First-principles data

Crystal & Space group & System & Method & Remark & Mean distance to the nearest neighbour [Å] & Distance between the film's outermost nuclei [Å] & Shortest distance between two atoms [Å] \\
\hline
ordered Zr$_{0.5}$Ti$_{0.5}$O$_{2}$ & No. 18 & (001)-oriented surface, d$_{slab}$ = 11.4 Å & DFT (PBE) & - & 1.947 & 9.917 & 1.887 \\
PbAl$_{2}$HfO$_{6}$ & No. 164 & (11$\bar{2}$0)-oriented surface, d$_{slab}$ = 5.2 Å & DFT (PBE) & - & 1.907 & 3.850 & 1.718 \\
LaCu$_{2}$Ge$_{2}$ & No. 139 & (100)-oriented surface, d$_{slab}$ = 6.4 Å & DFT (PBE) & - & 2.595 & 4.577 & 2.435 \\
KMnP & P4/nmm & (100) surface, 9.5 Å film & DFT (PBE) & not the ground state & 2.589 & 8.218 & 2.207 \\